{"compound": "amorphous InGaZnO4 (cooled at 270 K/ps)", "system": "Zn atom (bonded to 4 O; 3.15 Å from the defect) at an O vacancy (charge +2; the missing O was bonded to 2 In and 2 Zn; nearest metals In at 2.4 Å, Zn at 2.4 Å, In at 2.4 Å, Zn at 2.5 Å and Zn at 3.2 Å)", "method": "DFT-r2SCAN", "remark": "not checked against measurements; a learned potential made the glass; without the cell's charged background, about 0.2 eV higher per unit of positive charge; with the core hole its sign may differ", "initial-state ΔBE(Zn 1s) vs. the Zn mean in the defect-free film [eV]": 0.23, "initial-state ΔBE(Zn 1s) vs. the same atom without the defect [eV]": 0.22}